| Compound | Symmetry | Functional | Electronic density of states near the Fermi level (within about 0.4 eV) [states/eV per atom] |
|---|---|---|---|
| rhombohedral WPd2Au | R-3m, No. 166 | DFT-PBEsol | 0.735 |